At the LDA on r²SCAN+rVV10 geometries level, a T-phase (P42/nmc) ZrO₂ (112) film with 8 layers of metal ions and vacuum on both sides (1 O removed from each face of the 37 Å² slab cell with 2 Cl added for each one, indexed using cell edges of 3.6, 3.6 and 5.2 Å) (remark: not checked against measurements; the bare film is only metastable; it may have no barrier to the lower form; only metastable) shows an E(products) − E(reactants) per O replaced by 2 Cl when the clean slab reacts with HCl and liberates H₂O of -2.783 eV.